We ran r2SCAN+rVV10 on Cu4TlSe3 (P4/mmm) and found that its bulk modulus B is 56 GPa.
When ScSiO3 (P-31m) is calculated with r2SCAN meta-GGA, the bulk modulus B is 137 GPa.
We ran r2SCAN+rVV10 on Bi7OsSb24S48 (P1) and found that its bulk modulus B is 30 GPa.
When Sn2Sr3Se7 (P2_1/c) is calculated with r2SCAN+rVV10, the bulk modulus B is 30 GPa.